{"formula": "Br6 Lu1 Y1", "sg": "R-3", "xc": "r2SCAN+rVV10", "formation energy from the elements [eV/atom]": -2.06}